Relaxed structures from a DFT study of N on S's site at the S core of the 30° Shockley partial in ZnS (F-43m)

They can include metastable forms and reference structures, such as a clean host or a free molecule. Learned potentials proposed many of the starting structures, and made any amorphous part.

The defect in the dipole's cell (NS287Zn288, charge -1), relaxed in r2SCAN:
576
Lattice="20.4859 -18.6917 0.9476 19.2474 18.6917 -1.1336 0 0 15.2456" pbc="T T T"
S 10.462 8.888 -0.545
Zn 12.667 9.659 -0.453
Zn 25.901 9.768 -0.527
S 12.691 12.028 -0.458
S 25.898 12.073 -0.489
S 14.907 5.799 -0.391
S 21.55 5.833 -0.359
Zn 17.095 6.571 -0.357
Zn 23.725 6.637 -0.421
S 17.101 8.919 -0.396
S 23.713 8.956 -0.441
Zn 19.298 9.704 -0.392
S 19.317 12.043 -0.375
Zn 14.91 12.787 -0.386
Zn 21.521 12.844 -0.403
Zn 21.59 3.505 -0.269
S 21.555 15.174 -0.339
Zn 17.182 15.931 -0.301
S 19.42 2.721 -0.24
S 24.021 -0.403 -0.072
Zn 19.592 0.394 -0.084
Zn 26.147 0.439 -0.104
Zn 13 0.342 -0.028
S 22.004 -3.5 0.093
Zn 17.545 -2.712 0.096
Zn 24.194 -2.742 0.117
S 15.376 -3.492 0.181
S 28.749 -3.451 0.222
Zn 28.74 -5.845 0.311
S 13.263 -6.643 0.359
Zn 11.035 -2.719 0.385
Zn 30.989 -2.786 0.541
Zn 8.858 -5.832 0.552
S 35.442 -3.551 0.627
S 8.841 -3.542 0.635
Zn 4.524 -2.703 0.742
S 4.582 -0.373 0.846
S 31.177 -0.404 0.808
S 37.771 -0.416 0.758
Zn 35.606 0.38 0.802
Zn 2.427 0.411 0.914
Zn 9.199 0.335 1.019
S 35.747 2.709 0.983
Zn 4.853 3.511 1.095
Zn 31.468 3.603 1.114
S 31.447 5.896 1.183
Zn 29.251 0.626 1.317
S 9.422 2.676 1.262
S 29.253 2.87 1.348
Zn 7.139 6.577 1.265
S 11.584 5.695 1.449
Zn 27.018 6.694 1.356
S 27.014 8.994 1.368
Zn 24.815 12.873 1.429
S 24.853 5.858 1.481
Zn 13.752 6.525 1.517
Zn 20.415 6.602 1.544
S 13.778 8.898 1.456
S 20.411 8.935 1.512
Zn 15.981 9.667 1.51
Zn 22.603 9.737 1.471
S 16.01 12.022 1.519
S 22.613 12.061 1.495
Zn 18.218 12.81 1.535
S 22.73 2.719 1.64
Zn 24.877 3.544 1.558
S 18.232 5.819 1.554
S 18.264 15.152 1.598
Zn 20.481 15.96 1.577
S 16.064 2.724 1.655
Zn 18.242 3.48 1.656
S 20.727 -0.397 1.833
S 27.323 -0.388 1.831
Zn 16.279 0.402 1.818
Zn 22.885 0.395 1.817
Zn 11.819 3.211 1.816
S 14.133 -0.357 1.906
S 23.09 -15.944 2.026
S 18.683 -3.501 2.005
S 25.356 -3.492 2.042
Zn 20.861 -2.726 1.987
Zn 18.713 -15.173 2.059
S 18.765 -12.842 2.128
S 25.381 -12.83 2.121
Zn 20.977 -12.053 2.102
S 20.987 -9.716 2.121
Zn 23.197 -8.947 2.129
S 16.553 -6.61 2.147
S 23.185 -6.601 2.093
Zn 18.739 -5.825 2.09
Zn 25.391 -5.85 2.132
Zn 27.564 -2.76 2.09
Zn 14.24 -2.661 2.086
Zn 14.412 -12.035 2.212
S 14.392 -9.73 2.249
S 27.625 -9.742 2.197
Zn 16.584 -8.926 2.166
S 29.851 -6.62 2.234
Zn 29.846 -9.003 2.287
Zn 12.159 -5.842 2.272
S 12.12 -3.56 2.26
Zn 9.972 -8.922 2.393
S 9.957 -6.625 2.442
Zn 32.076 -5.897 2.39
S 32.111 -3.527 2.449
Zn 34.354 -2.78 2.535
S 5.584 -3.506 2.634
Zn 7.803 -2.688 2.562
S 7.833 -0.391 2.747
S 34.482 -0.428 2.697
Zn 32.353 0.424 2.737
Zn 38.883 0.392 2.672
S 1.317 -0.392 2.812
Zn 5.713 0.413 2.754
Zn 34.699 3.524 2.898
S 5.945 2.748 2.999
S 32.482 2.734 3.003
Zn 8.241 3.414 3.107
Zn 30.349 6.684 3.104
S 8.232 5.803 3.172
S 28.142 5.926 3.25
Zn 28.114 3.641 3.267
Zn 10.477 6.521 3.303
S 10.458 8.91 3.258
Zn 25.904 9.776 3.284
S 25.906 12.083 3.322
S 14.88 5.746 3.412
S 21.551 5.833 3.45
Zn 23.726 6.64 3.389
S 17.092 8.897 3.415
S 23.717 8.959 3.37
Zn 12.67 9.662 3.353
Zn 19.287 9.694 3.419
S 12.692 12.032 3.353
S 19.314 12.035 3.436
Zn 14.911 12.788 3.423
Zn 21.518 12.841 3.408
N 12.771 2.676 3.45
S 26.005 2.745 3.469
Zn 14.598 3.337 3.475
Zn 21.593 3.506 3.536
Zn 17.059 6.535 3.451
S 21.555 15.172 3.472
Zn 17.183 15.932 3.51
S 19.428 2.716 3.556
S 10.962 -0.467 3.704
S 17.43 -0.391 3.738
S 24.022 -0.403 3.739
Zn 19.585 0.39 3.723
Zn 26.147 0.439 3.708
Zn 12.899 0.72 3.69
Zn 22.008 -15.169 3.936
S 22.004 -3.5 3.905
Zn 17.546 -2.707 3.901
Zn 24.194 -2.743 3.928
S 19.784 -15.964 3.958
S 22.065 -12.829 4.005
Zn 24.29 -12.062 4.025
Zn 17.685 -12.048 4.041
S 24.305 -9.711 4.039
Zn 19.883 -8.938 4.028
S 19.861 -6.608 3.998
S 26.526 -6.598 4.049
Zn 22.056 -5.838 3.992
S 15.383 -3.501 3.974
S 28.75 -3.451 4.034
S 15.48 -12.849 4.107
S 17.682 -9.723 4.066
Zn 26.526 -8.965 4.095
Zn 15.435 -5.809 4.054
Zn 28.74 -5.845 4.123
Zn 13.288 -8.942 4.163
S 13.264 -6.644 4.165
Zn 11.061 -2.657 4.197
S 11.081 -9.709 4.283
Zn 8.867 -5.81 4.364
S 35.443 -3.55 4.438
S 8.864 -3.517 4.445
Zn 30.989 -2.786 4.352
Zn 4.524 -2.703 4.552
S 31.177 -0.404 4.62
S 37.771 -0.415 4.569
Zn 35.606 0.38 4.614
S 4.586 -0.372 4.659
Zn 2.43 0.412 4.726
Zn 9.144 0.338 4.762
S 35.748 2.71 4.794
Zn 4.856 3.511 4.905
Zn 31.468 3.603 4.925
S 9.381 2.686 5.013
Zn 11.749 3.275 4.997
S 31.447 5.896 4.993
Zn 29.251 0.625 5.129
Zn 7.14 6.578 5.064
S 29.253 2.87 5.16
S 11.577 5.719 5.21
Zn 27.018 6.694 5.167
S 27.014 8.994 5.178
Zn 24.816 12.877 5.238
S 24.852 5.858 5.291
Zn 13.759 6.525 5.29
S 13.778 8.898 5.266
S 20.411 8.935 5.322
Zn 15.982 9.668 5.314
Zn 22.603 9.738 5.28
S 16.01 12.023 5.329
S 22.614 12.063 5.305
Zn 18.219 12.81 5.344
S 16.067 2.711 5.378
S 22.73 2.718 5.449
Zn 18.237 3.473 5.431
Zn 24.876 3.544 5.369
S 18.231 5.816 5.36
Zn 20.413 6.6 5.351
S 18.264 15.152 5.408
Zn 20.481 15.96 5.387
S 14.12 -0.368 5.619
S 20.726 -0.397 5.642
S 27.323 -0.388 5.643
Zn 16.261 0.394 5.624
Zn 22.884 0.395 5.626
S 23.093 -15.943 5.838
S 18.682 -3.501 5.813
Zn 20.86 -2.726 5.797
Zn 18.714 -15.173 5.871
S 18.765 -12.842 5.94
S 25.381 -12.83 5.932
Zn 20.978 -12.053 5.914
S 20.988 -9.716 5.933
Zn 23.197 -8.947 5.941
S 23.185 -6.601 5.905
Zn 25.391 -5.85 5.944
Zn 18.739 -5.825 5.9
S 25.356 -3.492 5.854
Zn 27.564 -2.76 5.902
Zn 14.245 -2.661 5.859
Zn 14.412 -12.036 6.022
S 27.625 -9.742 6.009
Zn 16.584 -8.927 5.976
S 16.553 -6.611 5.955
S 29.851 -6.62 6.047
S 14.392 -9.73 6.059
Zn 29.847 -9.003 6.099
Zn 12.16 -5.844 6.075
S 12.125 -3.564 6.062
Zn 9.971 -8.921 6.202
Zn 32.076 -5.897 6.201
S 9.957 -6.624 6.251
S 32.111 -3.526 6.261
Zn 34.354 -2.78 6.346
S 5.589 -3.501 6.443
Zn 7.81 -2.677 6.368
S 34.482 -0.428 6.509
Zn 32.353 0.423 6.548
Zn 38.883 0.392 6.483
S 1.319 -0.392 6.623
S 7.847 -0.377 6.554
Zn 5.721 0.413 6.568
Zn 34.699 3.523 6.71
S 5.958 2.75 6.808
S 32.482 2.733 6.814
Zn 8.258 3.427 6.898
Zn 30.348 6.684 6.914
S 8.231 5.803 6.98
Zn 28.113 3.64 7.078
S 28.142 5.925 7.061
Zn 10.474 6.499 7.092
S 10.461 8.896 7.066
Zn 25.901 9.769 7.094
S 25.898 12.075 7.133
S 12.763 2.672 7.179
S 14.908 5.798 7.221
Zn 23.725 6.638 7.199
S 17.102 8.919 7.225
S 23.713 8.956 7.18
Zn 12.669 9.66 7.161
Zn 19.298 9.705 7.229
S 12.692 12.029 7.163
S 19.318 12.043 7.247
Zn 14.911 12.788 7.233
Zn 21.522 12.845 7.218
S 26.005 2.744 7.279
Zn 14.945 3.431 7.283
Zn 21.589 3.504 7.341
S 21.55 5.832 7.259
Zn 17.096 6.57 7.258
S 21.557 15.176 7.283
Zn 17.183 15.932 7.32
S 19.421 2.718 7.354
S 10.942 -0.537 7.522
S 17.43 -0.395 7.54
S 24.021 -0.403 7.55
Zn 13.008 0.348 7.545
Zn 19.586 0.392 7.528
Zn 26.146 0.439 7.519
Zn 22.01 -15.169 7.747
S 22.003 -3.501 7.716
Zn 17.545 -2.714 7.709
Zn 24.194 -2.743 7.74
S 19.785 -15.963 7.77
S 22.067 -12.829 7.817
Zn 24.291 -12.062 7.837
Zn 19.883 -8.938 7.839
S 19.86 -6.608 7.809
Zn 22.055 -5.838 7.803
S 15.378 -3.5 7.772
S 28.749 -3.451 7.846
S 15.48 -12.85 7.918
Zn 17.685 -12.049 7.852
S 17.682 -9.724 7.877
S 24.305 -9.711 7.851
Zn 26.526 -8.966 7.906
S 26.526 -6.599 7.862
Zn 15.434 -5.81 7.86
Zn 28.74 -5.845 7.936
Zn 13.288 -8.945 7.973
S 13.263 -6.646 7.973
Zn 11.041 -2.723 8.01
S 11.08 -9.71 8.093
Zn 8.858 -5.828 8.174
S 35.443 -3.551 8.249
Zn 30.989 -2.786 8.164
S 8.841 -3.537 8.258
Zn 4.527 -2.702 8.361
S 31.176 -0.404 8.431
S 37.772 -0.415 8.381
Zn 35.607 0.38 8.426
S 4.589 -0.371 8.469
Zn 2.432 0.411 8.536
Zn 9.151 0.312 8.592
S 35.748 2.71 8.606
Zn 4.861 3.51 8.713
Zn 31.467 3.602 8.736
S 9.337 2.675 8.848
S 31.446 5.895 8.804
Zn 29.25 0.625 8.94
Zn 7.141 6.576 8.88
S 29.252 2.869 8.971
S 11.568 5.752 9.041
Zn 27.017 6.691 8.978
S 27.012 8.991 8.99
Zn 11.597 3.355 9.056
S 24.851 5.857 9.102
Zn 13.77 6.53 9.113
S 13.778 8.9 9.078
S 20.414 8.938 9.134
Zn 15.983 9.673 9.127
Zn 22.605 9.739 9.092
S 16.01 12.026 9.141
S 22.613 12.063 9.117
Zn 24.815 12.874 9.05
S 16.114 2.71 9.232
Zn 24.875 3.543 9.179
S 18.24 5.822 9.173
Zn 20.424 6.606 9.163
Zn 18.22 12.812 9.156
S 18.265 15.154 9.22
Zn 20.482 15.961 9.198
S 22.727 2.719 9.258
Zn 18.29 3.483 9.256
Zn 16.303 0.378 9.435
Zn 22.883 0.395 9.437
S 14.161 -0.405 9.489
S 20.724 -0.396 9.451
S 27.322 -0.389 9.454
S 23.097 -15.943 9.648
S 18.681 -3.502 9.624
Zn 20.859 -2.726 9.607
Zn 18.714 -15.173 9.683
S 25.384 -12.831 9.744
Zn 20.978 -12.053 9.726
S 20.987 -9.716 9.745
S 23.184 -6.601 9.717
Zn 18.737 -5.826 9.711
S 25.355 -3.492 9.666
Zn 27.563 -2.761 9.714
Zn 14.258 -2.714 9.682
S 18.765 -12.841 9.752
Zn 14.411 -12.037 9.833
S 27.628 -9.745 9.821
Zn 16.583 -8.927 9.787
Zn 23.197 -8.947 9.754
S 16.55 -6.61 9.764
Zn 25.391 -5.851 9.756
S 14.391 -9.731 9.869
Zn 29.849 -9.009 9.906
S 29.852 -6.624 9.857
Zn 12.16 -5.863 9.89
S 12.127 -3.583 9.88
Zn 9.97 -8.928 10.013
Zn 32.076 -5.898 10.012
S 9.954 -6.631 10.063
S 32.111 -3.528 10.072
Zn 34.354 -2.78 10.157
Zn 7.802 -2.685 10.185
S 5.583 -3.504 10.256
S 34.481 -0.428 10.319
Zn 38.885 0.392 10.294
S 1.32 -0.391 10.434
S 7.842 -0.386 10.375
Zn 5.717 0.407 10.383
Zn 32.352 0.424 10.36
Zn 34.699 3.524 10.521
S 5.943 2.746 10.628
S 32.482 2.733 10.625
Zn 8.227 3.424 10.748
Zn 30.347 6.681 10.726
S 8.23 5.8 10.799
Zn 28.111 3.639 10.889
S 28.141 5.923 10.872
Zn 10.463 6.52 10.937
S 10.46 8.905 10.883
Zn 25.902 9.768 10.906
S 25.898 12.074 10.945
S 14.91 5.802 11.038
Zn 23.728 6.638 11.012
S 17.101 8.92 11.038
S 23.714 8.957 10.992
Zn 12.671 9.663 10.977
Zn 19.299 9.706 11.041
S 12.692 12.03 10.975
Zn 14.911 12.79 11.046
Zn 21.521 12.845 11.03
S 12.758 2.673 11.052
S 26.001 2.744 11.091
Zn 14.946 3.447 11.118
S 21.553 5.834 11.073
Zn 17.103 6.573 11.073
S 19.317 12.044 11.059
S 21.555 15.175 11.095
Zn 17.183 15.932 11.132
S 19.436 2.717 11.18
Zn 21.603 3.506 11.159
S 10.933 -0.542 11.318
Zn 19.599 0.39 11.345
Zn 26.145 0.439 11.33
S 17.441 -0.396 11.361
S 24.018 -0.402 11.361
Zn 12.993 0.335 11.393
S 22 -3.499 11.527
Zn 17.551 -2.719 11.525
S 19.788 -15.963 11.581
Zn 22.014 -15.17 11.559
S 22.069 -12.829 11.628
S 19.857 -6.606 11.621
Zn 22.053 -5.837 11.615
S 15.386 -3.512 11.597
Zn 24.192 -2.742 11.551
S 15.479 -12.849 11.73
Zn 24.294 -12.064 11.65
Zn 17.684 -12.046 11.664
S 17.679 -9.721 11.69
S 24.307 -9.713 11.662
Zn 26.529 -8.97 11.72
Zn 19.881 -8.937 11.651
S 26.526 -6.602 11.673
Zn 15.437 -5.822 11.676
Zn 28.741 -5.849 11.747
S 28.75 -3.455 11.657
Zn 13.288 -8.95 11.786
S 13.265 -6.653 11.789
Zn 11.038 -2.728 11.821
S 11.079 -9.713 11.905
Zn 8.858 -5.832 11.986
Zn 30.989 -2.787 11.975
S 8.84 -3.541 12.071
S 35.443 -3.549 12.061
Zn 4.524 -2.703 12.176
S 31.176 -0.405 12.243
S 37.771 -0.415 12.191
Zn 35.606 0.38 12.236
S 4.588 -0.372 12.285
Zn 2.431 0.411 12.35
Zn 9.159 0.305 12.428
S 35.748 2.71 12.417
Zn 4.862 3.509 12.541
Zn 31.467 3.602 12.548
S 31.446 5.895 12.617
S 9.343 2.671 12.675
Zn 7.144 6.571 12.707
Zn 29.25 0.624 12.751
S 29.252 2.869 12.782
Zn 27.018 6.69 12.79
S 27.012 8.99 12.802
S 11.569 5.751 12.865
S 24.851 5.857 12.915
Zn 13.77 6.53 12.941
S 13.778 8.9 12.891
S 20.414 8.938 12.946
Zn 15.982 9.673 12.942
Zn 22.605 9.738 12.904
S 22.612 12.062 12.929
Zn 24.815 12.873 12.862
S 16.114 2.711 13.049
Zn 11.598 3.355 12.962
Zn 24.875 3.543 12.994
S 18.24 5.823 12.987
Zn 20.424 6.606 12.977
S 16.009 12.026 12.953
Zn 18.219 12.812 12.969
S 18.263 15.153 13.032
Zn 20.481 15.96 13.011
S 22.727 2.72 13.078
Zn 18.29 3.484 13.076
S 14.164 -0.407 13.307
S 20.726 -0.395 13.269
S 27.322 -0.389 13.264
Zn 16.305 0.38 13.254
Zn 22.885 0.396 13.251
S 18.68 -3.5 13.442
Zn 20.859 -2.725 13.422
S 23.097 -15.943 13.463
Zn 18.714 -15.173 13.492
Zn 20.977 -12.053 13.536
S 23.184 -6.601 13.526
Zn 18.737 -5.825 13.526
S 25.355 -3.492 13.475
Zn 27.563 -2.761 13.523
Zn 14.258 -2.717 13.503
S 18.765 -12.841 13.562
S 25.385 -12.832 13.558
Zn 14.411 -12.036 13.646
S 20.987 -9.716 13.555
S 27.628 -9.749 13.635
Zn 16.583 -8.924 13.602
Zn 23.196 -8.947 13.563
S 16.549 -6.607 13.586
Zn 25.39 -5.85 13.566
S 14.391 -9.73 13.685
Zn 29.85 -9.012 13.732
S 29.852 -6.627 13.671
Zn 12.159 -5.863 13.703
S 12.126 -3.582 13.69
Zn 9.97 -8.929 13.826
Zn 32.076 -5.899 13.825
S 9.954 -6.633 13.874
S 32.111 -3.528 13.883
Zn 34.354 -2.78 13.97
Zn 7.8 -2.683 13.998
S 5.582 -3.506 14.068
S 34.482 -0.428 14.131
Zn 38.882 0.392 14.106
S 1.317 -0.392 14.245
S 7.843 -0.388 14.198
Zn 5.722 0.409 14.196
Zn 32.352 0.424 14.171
Zn 34.699 3.523 14.332
S 5.96 2.746 14.446
S 32.482 2.733 14.437
Zn 30.349 6.684 14.538
Zn 8.265 3.407 14.604
S 8.236 5.791 14.619
Zn 28.114 3.64 14.701
S 28.142 5.925 14.684
Zn 10.48 6.487 14.79
S 12.76 2.676 14.931
S 26.005 2.744 14.903
Zn 14.946 3.434 14.951
S 10.935 -0.537 15.111
S 17.434 -0.39 15.18
S 19.783 -15.963 15.392
Zn 22.008 -15.169 15.37
S 22.066 -12.829 15.438
S 19.86 -6.607 15.432
Zn 22.055 -5.838 15.426
S 15.48 -12.849 15.541
Zn 24.29 -12.062 15.461
Zn 17.685 -12.048 15.475
S 17.682 -9.723 15.501
S 24.304 -9.711 15.472
Zn 26.526 -8.966 15.529
Zn 19.883 -8.938 15.462
S 26.525 -6.599 15.483
Zn 15.433 -5.804 15.496
Zn 13.288 -8.942 15.6
S 11.081 -9.709 15.718
